Calculated properties

r2SCAN+rVV10 with HSE06 band edges run on P2₁/c La₂Si₂O₇(001) with a Pnma LaAsTe(100) overlayer finished: valence offset (film less substrate) = 3.64 eV, conduction offset (film less substrate) = -2.86 eV
r2SCAN with HSE06 band edges run on Cr₃Si on Si(100), with interfacial Te (remark: this method failed its lab check) finished: electron barrier = 0.55 eV, hole barrier = 0.57 eV
r2SCAN+rVV10 with HSE06 band edges run on TiNBr/Mo₀.₂₅W₀.₇₅Te₂ vdW heterojunction (remark: unreliable, as it has next to no gap) finished: electron barrier from the lower sheet into the upper = -0.940 eV
r2SCAN+rVV10 run on Au(001) on C(0001) (graphite structure) (remark: this method failed its lab check) finished: work of separation = 0.49 J/m², work of adhesion (at most twice the metal's surface energy) = 0.49 J/m², contact angle = 130 degrees [experiment: Au on C (diamond): work of adhesion 0.12 J/m² (liquid metal, contact angle)]